Simulation summary

According to SevenNet-l3i5 (machine-learned potential), CaMg2Ru (Cmcm) has a lowest Γ-point phonon frequency excluding acoustic modes (imaginary reported as negative) of 66.05 cm⁻¹.

At the HSEsol level, In4SSeTe4 (Cm) (on the lattice of Sb4SSeTe4) (remark: doubtful: the gap is so narrow that the bands may be crossed or inverted) shows a computed bandgap of 0.1 eV.

At the mTASK level, fcc Kr (Fm-3m) (remark: doubtful) shows a hole effective mass mh* harmonically averaged over directions of 2.705 m0.

At the BEEF-vdW level, BaRuCoO6 (P-31m, trigonal) shows a total magnetic moment per atom of 0.2 μB per atom.